compound  case  method  median free path of the heat carriers [nm]  median v_g of heat-carrying phonons [km s⁻¹]  median relaxation time τ of the heat carriers [ps]
pyrochlore Hg₂Ni₂OF₆  for T = 600 K  r²SCAN+U  13  1.8  6.0